tetragonal K3Ta2NbO9 in P4/mmm
functional: PBEsol
electron effective mass: 0.40 electron masses